- (001)-oriented Ba2 O3 Pd1 surface (Immm), 13.2 Å thick: GGA-PBEsol mean density of states in a window of roughly ±0.2 eV centred on E$_{F}$ 0.147 states/eV per atom
- (001)-oriented calcium metavanadate surface (C2/c), 11.1 Å thick: LDA ionization potential (IP) 7.2 eV